Computed values

Compound  Space group  Method  Calculated band gap [eV]
Fe2Co3Al  C2/m  PBEsol+DMFT  0.00